PBEsol+D3(BJ) predicts that the (001) facet of Na2Be2O3 (sodium beryllium oxide) [P21/c] (thickness t = 12.3 Å) has an E_vac − E_VBM of 4.65 eV.

PET-OMAD-S (machine-learned potential) gives a sheet of In3Sb3SeS2Te6 (remark: doubtful: the cell and its end members may not have kept one structure) a mixing enthalpy ΔH_mix with respect to InSbSeTe2 and InSbSTe2 in the same 2D structure of -0.644 meV per atom.

GGA-PBE gives the (110) surface of PbGe [F-43m] (11.4 Å film) a surface energy γ of 0.50 J m-2.

GGA-PBEsol predicts that the (110) facet of Ru-Co-Sn compound Ru2CoSn [Fm-3m] (thickness t = 4.3 Å) has a mean nearest-neighbour (NN) spacing of 2.484 Å, a film thickness (nucleus to nucleus) of 3.040 Å and a shortest interatomic distance of 2.402 Å.

PBE0@PBE gives the (110) surface of chalcopyrite ZnGeP2 [I-42d] (5.8 Å film) an E_vac − E_VBM of 6.20 eV.

MACE-MPA-0 (machine-learned potential) predicts that Rb2Pb2Sn2O7 (rubidium lead tin oxide) [P-3] has a C44 of 8.40 GPa, a highest Γ-point phonon frequency of the simulation cell of 716.6 cm^-1, an isotropic Poisson ratio (VRH) of 0.317, a longitudinal wave speed cL in a polycrystal of 2.998 km/s, an isotropic aggregate VS of 1.553 km/s and a θD from the mean sound velocity of 182.3 K.

GGA-PBE predicts that the (110) facet of InN (indium nitride) [F-43m] (thickness t = 10.6 Å) has an E_vac − E_VBM of 5.14 eV.

PBE+D3(BJ) gives a sheet of BiSb3Se3Te3 [Cm] (1 layer) (remark: doubtful) an E_vac − E_VBM of 5.52 eV.

GGA-PBEsol gives a (10-10)-cut slab of Al6C3S2Se (approximately 10 Å in thickness, {11-20}-oriented in the parent hexagonal frame, scandium in place of the outermost aluminum) a computed minimum direct energy gap of 1.582 eV.

GGA-PBE gives a neutral tungsten vacancy in W2B (tungsten boride) [I4/mcm] (in-plane strain: -2% biaxial, plane: (001), cell size: 24 atoms, μ_B at the B-rich limit) a formation energy of 1.96 eV.

GGA-PBE gives the (10-10) surface of LiI [P63mc] (11.9 Å film) a CBM depth below vacuum of 2.17 eV. In the lab, LiI (Fm-3m) shows an electron affinity of 1.4 eV.

GGA-PBEsol gives silicon replacing antimony in Au5Sb (gold antimonide) [R32] (1 out of 4) (remark: doubtful) an energy of substitution of 0.05 eV.

GGA-PBEsol predicts that the (110) surface of Cu [Fm-3m] (7.6 Å film) (remark: doubtful) has a density of states within about 0.2 eV of the Fermi energy of 0.390 states/eV per atom.

DFT-LDA predicts that sulfur replacing oxygen in delafossite AgGaO2 [R-3m] (1 out of 14) (remark: doubtful: it includes the strain energy of another functional's geometry) has an energy of substitution of 2.94 eV.

r2SCAN meta-GGA gives the (110) surface of zinc-blende AlAs [F-43m] (4.1 Å film) a CBM depth below vacuum of 3.64 eV. Experiment gives AlAs (F-43m) an electron affinity of 3.5 eV (300 K).

HSE06@PBE gives the (100) surface of SrCl2 [Pnnm] (6.6 Å film) an E_vac − E_VBM of 8.47 eV.

r2SCAN meta-GGA gives the (100) surface of IrCuAl4 [I422] (9.0 Å film) (remark: doubtful: it includes the strain energy of another functional's geometry) a surface energy γ of 1.65 J m-2.

r2SCAN meta-GGA predicts that the (111) surface of diamond cubic Si [Fd-3m] (9.4 Å film, hydrogen-capped) has a computed energy band gap of 1.34 eV. As measured, bulk Si (cubic, Fd-3m) has a band gap of 1.12 eV (298 K).

PET-OMAD-S (machine-learned potential) predicts that a neutral calcium vacancy in CaZn2Sb2 (calcium zinc antimonide) [P-3m1] (pure-element reservoirs, 30-atom supercell) has a formation energy of 3.13 eV.

GGA-PBEsol gives rocksalt BaTe [Fm-3m] a static relative permittivity of 12.8.

r2SCAN+rVV10 predicts that the neutral rubidium self-interstitial in RbLuS2 (rubidium lutetium sulfide) [R-3m] (pure-element reservoirs, 28-atom supercell) (remark: doubtful: it includes the strain energy of another functional's geometry) has a formation energy of 3.05 eV.

HSE06@PBE predicts that ordered Hf0.5Zr0.5GeO4 [I-4] has a computed energy band gap of 6.11 eV.

RPBE predicts that the (001) facet of GePdPtSi [P21/m] (thickness t = 18.2 Å) has a density of states within about 0.2 eV of the Fermi energy of 0.285 states/eV per atom.

GGA-PBEsol predicts that vanadium replacing titanium in ordered Hf0.5Ti0.5O2 [I-4m2] (1 out of 5) has a net magnetic moment of the simulation cell (spin only) of 1 Bohr magnetons and a maximum site-projected spin moment of 0.679 Bohr magnetons.